First-principles data

BaSr2S3 [P-3m1]
functional: r²SCAN
density: 3.852 g/cm³
mean distance to the nearest neighbour: 3.066 Å
lattice constant a: 4.359 Å
lattice constant c: 10.71 Å
mean distance from the S site to its 6 nearest neighbours: 3.086 Å

SnTlSe₃ [P3̄1m]
functional: r2SCAN+D3(BJ)
density: 6.490 g/cm³
mean distance to the nearest neighbour: 2.609 Å
lattice constant a: 6.893 Å
lattice constant c: 6.964 Å
mean distance from the Tl site to its 6 nearest neighbours: 2.907 Å

CaNa₂KH₅ [Immm]
functional: r²SCAN
density: 1.401 g/cm³
mean distance to the nearest neighbour: 2.306 Å
lattice constant a: 4.245 Å
lattice constant b: 6.188 Å
lattice constant c: 11.75 Å
mean distance from the Ca site to its 6 nearest neighbours: 2.197 Å

HfNb₂TaN₄ [Pmm2]
functional: r²SCAN
density: 11.27 g/cm³
mean distance to the nearest neighbour: 2.231 Å
lattice constant a: 2.881 Å
lattice constant b: 5.966 Å
lattice constant c: 5.155 Å
mean distance from the Hf site to its 6 nearest neighbours: 2.264 Å

SrPdCu2 [R-3m]
functional: r²SCAN
density: 6.484 g/cm³
mean distance to the nearest neighbour: 2.614 Å
lattice constant a: 4.309 Å
lattice constant c: 15.34 Å
mean distance from the Pd site to its 6 nearest neighbours: 2.514 Å

CuRhLa₂C [P4/mmm]
functional: r²SCAN
density: 6.963 g/cm³
mean distance to the nearest neighbour: 2.490 Å
lattice constant a: 5.314 Å
lattice constant c: 3.853 Å
mean distance from the Cu site to its 8 nearest neighbours: 3.282 Å

Ga₃BP₄ [Cm]
functional: r²SCAN
density: 3.982 g/cm³
mean distance to the nearest neighbour: 2.176 Å
lattice constant a: 13.71 Å
lattice constant b: 3.672 Å
lattice constant c: 6.402 Å
β of the conventional cell: 117.2 °

BiLi₂RbBrCl₅ [P1]
functional: r²SCAN
density: 3.048 g/cm³
mean distance to the nearest neighbour: 2.648 Å
lattice constant a: 6.669 Å
lattice constant b: 6.690 Å
lattice constant c: 8.678 Å
mean distance from Cl to its 3 nearest neighbours: 2.638 Å

Sn₄NiPd [P4/mmm]
functional: r²SCAN
density: 8.256 g/cm³
mean distance to the nearest neighbour: 2.733 Å
lattice constant a: 4.479 Å
lattice constant c: 6.415 Å
mean distance from the Ni site to its 8 nearest neighbours: 2.721 Å

YK2BiSeS3 [Pm]
functional: r²SCAN
density: 4.176 g/cm³
mean distance to the nearest neighbour: 2.896 Å
lattice constant a: 7.179 Å
lattice constant b: 4.123 Å
lattice constant c: 7.777 Å
β of the conventional cell: 107.8 °

Pd₂ZrMg [Fm3̄m]
functional: r²SCAN
density: 7.875 g/cm³
mean distance to the nearest neighbour: 2.823 Å
lattice constant a: 6.519 Å
mean distance from the Zr site to its 8 nearest neighbours: 2.823 Å

rock-salt indium monoselenide [Fm3̄m], +1.5% biaxial strain parallel to (001)
functional: r²SCAN
density: 6.312 g/cm³
longest distance from Se to its first shell of neighbours: 2.975 Å
experiment: unstrained InSe (phase not stated): density = 5.55 g/cm³

HfAg₂I₆ [R3̄]
functional: r2SCAN+D3(BJ)
density: 6.063 g/cm³
mean distance to the nearest neighbour: 2.891 Å
lattice constant a: 7.337 Å
mean distance from the Ag site to its 6 nearest neighbours: 3.038 Å

wurtzite zinc(II) selenide
functional: r²SCAN
density: 5.266 g/cm³
mean distance to the nearest neighbour: 2.453 Å
lattice constant a: 4.000 Å
lattice constant c: 6.571 Å
mean distance from Zn to its 4 nearest neighbours: 2.454 Å
experiment: density = 5.28 g/cm³ (wurtzite), a = 3.996 Å (wurtzite, 298 K, metastable phase)

In₃CuSb₂S₂ [P4̄m2]
functional: r²SCAN
density: 5.368 g/cm³
mean distance to the nearest neighbour: 2.587 Å
lattice constant a: 4.380 Å
lattice constant c: 11.54 Å
mean distance from the Sb site to its 4 nearest neighbours: 2.785 Å

Au₂C [P6₃/mmc]
functional: GGA-PBEsol
density: 15.97 g/cm³
mean distance to the nearest neighbour: 2.292 Å
lattice constant a: 3.108 Å
lattice constant c: 10.09 Å
mean distance from the C site to its 6 nearest neighbours: 2.292 Å

GaAl2NAs2 [Cm]
functional: GGA-PBEsol
density: 4.257 g/cm³
mean distance to the nearest neighbour: 2.182 Å
mean distance from Al to its nearest neighbour: 2.122 Å

Al₂ZnCuLa [I4̄m2]
functional: r²SCAN
density: 5.473 g/cm³
mean distance to the nearest neighbour: 2.682 Å
lattice constant a: 4.350 Å
lattice constant c: 10.32 Å
mean distance from the Cu site to its 4 nearest neighbours: 2.517 Å

BeO [F-43m]
functional: r²SCAN
density: 3.024 g/cm³
mean distance to the nearest neighbour: 1.646 Å
lattice constant a: 3.801 Å
shortest distance from Be to another atom: 1.646 Å
experiment: BeO (P63mc): density = 3.02 g/cm³ (theoretical density)

aluminum orthovanadate (AlVO₄) [Cmcm]
functional: r²SCAN
density: 3.652 g/cm³
mean distance to the nearest neighbour: 1.735 Å
lattice constant a: 5.497 Å
lattice constant b: 8.065 Å
lattice constant c: 5.822 Å
mean distance from the Al site to its 6 nearest neighbours: 1.916 Å

PbCa₂SrTeSe₃ [Pm]
functional: r²SCAN
density: 5.148 g/cm³
mean distance to the nearest neighbour: 3.038 Å
lattice constant a: 7.578 Å
lattice constant b: 4.374 Å
lattice constant c: 7.623 Å
β of the conventional cell: 109.3 °

Fe₂CrI₆ [C2/m]
functional: r2SCAN+rVV10
density: 5.357 g/cm³
mean distance to the nearest neighbour: 2.717 Å
lattice constant a: 19.30 Å
lattice constant b: 3.858 Å
lattice constant c: 7.998 Å
β of the conventional cell: 105.6 °

titanium tritelluride (TiTe₃) [P2₁/m]
functional: r2SCAN+D3(BJ)
density: 6.598 g/cm³
mean distance to the nearest neighbour: 2.805 Å
lattice constant a: 5.891 Å
lattice constant b: 3.742 Å
lattice constant c: 9.968 Å
β of the conventional cell: 99.45 °

CsKScBiTe4 [P2/m]
functional: r²SCAN
density: 5.241 g/cm³
mean distance to the nearest neighbour: 3.174 Å
lattice constant a: 7.828 Å
lattice constant b: 4.448 Å
lattice constant c: 8.887 Å
β of the conventional cell: 106.5 °